a-InGaZnO4 cooled at a rate of 270 × 10¹² K/s, O atom (bonded to 2 Ga and 1 Zn; 2.60 Å from the defect) at interstitial H (charge -1; as H on metal; nearest metals Zn at 1.7 Å, In at 1.9 Å, Zn at 2.6 Å, Ga at 2.8 Å and Ga at 3.0 Å) | r²SCAN (remark: such values missed their lab check; a learned potential made the glass; usually not the lowest form at this charge) | ¹⁷O QCC (C_Q): 5.71 MHz | quadrupole asymmetry parameter η: 0.38